[GFN1-xTB (tight binding)] GaP (R-3m): K0 = 59 GPa [measured: GaP (F-43m): bulk modulus = 89.3 GPa]
[DFT (PBEsol)] WHf2SiO8 (Pm), at 3 GPa: volume = 10.8 Å³ per atom